Calculated properties

Crystal	System	Functional	Remark	Enthalpy relative to the separated reactants at 298 K [kJ/mol]
reactant complex of the gas-phase protolysis Rh(acac)(cod) + HI → Rh(cod)I + Hacac	singlet; Hacac: acetylacetone (enol), acac: acetylacetonate, cod: 1,5-cyclooctadiene	ωB97M-V//ωB97X-D3(BJ)	not checked against measurements	-32.2
the reactant complex of the gas-phase abstraction Ga(CH3)3 + OH → Ga(CH2)(CH3)2 + H2O	doublet	r2SCAN-D4//ωB97X-D3(BJ)	not checked against measurements	-175.2
reactant complex of the gas-phase ligand exchange MoH2Cp2 + AlCl3 → MoH2CpCl + AlCpCl2	singlet	PBE0-D3(BJ)//ωB97X-D3(BJ)	not checked against measurements	-149.1
the product complex of the gas-phase ligand exchange MoF6 + Al(C2H5)3 → Mo(C2H5)F5 + Al(C2H5)2F	singlet	r2SCAN-D4//ωB97X-D3(BJ)	not checked against measurements	-184.0
product complex of the gas-phase ligand exchange Mo(CH2CHCH2)Cp(CO)2 + AlH3 → MoHCp(CO)2 + AlH2(CH2CHCH2)	singlet	ωB97M-V//ωB97X-D3(BJ)	not checked against measurements	-115.7
intermediate in the gas-phase ligand-exchange reaction ZrF4 + Al(CH3)2Cl → ZrClF3 + Al(CH3)2F	singlet, with both the old and the new bonds	PBE0-D3(BJ)//ωB97X-D3(BJ)	not checked against measurements	-118.4
complex between the products IrCl2I and HCl of the gas-phase IrCl3 + HI protolysis	triplet	PBE0-D3(BJ)//ωB97X-D3(BJ)	not checked against measurements; strong spin-orbit coupling is left out	-103.6
complex formed by MoOF4 and Si(NH2)(OSiH3)3 before they react in the gas phase to yield Mo(NHSi(OSiH3)3)(OH)F4	singlet; second reactant: a molecular model of an amino group on oxide; surface modeled: silicon oxynitride	PW6B95-D3(BJ)//ωB97X-D3(BJ)	not checked against measurements	-60.6
Al(C2H5)3···OH pre-reaction complex for gas-phase abstraction leading to Al(C2H4)(C2H5)2 + H2O	doublet	r2SCAN-D4//ωB97X-D3(BJ)	not checked against measurements	-276.2
post-reaction complex of the ligand exchange MoOCl4 + Al(CH3)3 → MoO(CH3)Cl3 + Al(CH3)2Cl in the gas phase	singlet	PBE0-D3(BJ)//ωB97X-D3(BJ)	not checked against measurements	-156.7
reactant complex (RC) for Al(CH3)3 + CH3CH(CH3)OH → Al(CH3CH(CH3)O)(CH3)2 + CH4 (protolysis, gas phase)	singlet	PW6B95-D3(BJ)//ωB97X-D3(BJ)	not checked against measurements	-83.6
reactant complex of the gas-phase abstraction TiCpCl3 + CH3 → TiCpCl2 + CH3Cl	doublet	r2SCAN-D4//ωB97X-D3(BJ)	not checked against measurements	-3.8